When GeTi3O8 (P312) (-1.5% uniaxial strain along [0001]) is calculated with r2SCAN (remark: doubtful), the hole effective mass (harmonic mean over directions) is 2.609 m_0. When Cd4S2SeTe (R3m) (-2% biaxial strain in the (0001) plane) is calculated with Stillinger-Weber (force field), the volume per atom is 27 Å3/atom. We ran MACE-MPA-0 (machine-learned potential) on InAlO₃ (Pm3̄m) (on the lattice of LaAlO3) (remark: without LO-TO splitting) and found that its highest Γ-point phonon frequency is 610 cm-1. We ran LDA on SrCdPF (P4/nmm) and found that its volume per atom is 19 Å3/atom. When ZrNiCu (P-62m) (-1.5% uniaxial strain along [1-100]) is calculated with PBE, the DOS near E_F (about ±0.2 eV) is 0.767 states/eV per atom, the total energy per atom referenced to zero strain is 0.972 meV per atom and the axial stress under uniaxial loading (tensile positive) is -1.413 GPa. We ran LDA on CoRuGeSi (P2₁) (remark: doubtful) and found that its DOS near E_F (about ±0.2 eV) is 0.734 states/eV per atom. We ran PBEsol on ZrTiO₄ (Pmma) (-3% biaxial strain in the (001) plane) and found that its a-axis length is 3.777 Å, its lattice constant b is 3.763 Å, its c lattice constant is 10.58 Å, its density ρ is 4.484 g/cm^3, its average nearest-neighbor distance ⟨d_NN⟩ is 1.964 Å and its distance from zirconium to the closest atom in its first coordination shell is 1.992 Å. In the lab, unstrained ZrTiO4 (orthorhombic, Pbcn) shows a density of 5.15 g/cm³ (theoretical density from unit cell). When In2GaP3 (Imm2) (+6.75% shear strain between [010] and [001]) is calculated with PBEsol, the frequency of the lowest Γ-point optical mode (negative values denote imaginary frequencies) is 65.92 cm-1.